1. amorphous In-Ga-Zn oxide (In:Ga:Zn = 2:2:1), Ga atom (bonded to 4 O; 2.38 Å from the defect) at interstitial H (charge +1; as a hydroxyl; nearest metals Ga at 2.4 Å, In at 2.5 Å, Ga at 2.5 Å, Zn at 2.6 Å and Ga at 2.9 Å): r2SCAN meta-GGA (remark: not checked against measurements; a learned potential made the glass; without the cell's charged background, about 0.2 eV higher per unit of positive charge; with the core hole its sign may differ) initial-state Ga 1s core-level binding energy shift relative to the Ga average in the defect-free film 0.29 eV, initial-state ΔBE(Ga 1s) vs. the same atom without the defect 0.04 eV
2. reactant complex of the gas-phase oxidative addition Ir(Me-amd)(CO)2 + HCl → IrH(Me-amd)Cl(CO)2, singlet; Me-amd: N,N'-dimethylacetamidinate: ωB97X-D3(BJ) entropy change from the isolated reactants at 298 K and 1 bar -138.3 J/(mol K), total Hirshfeld charge of the reactant 1 fragment 0.11 e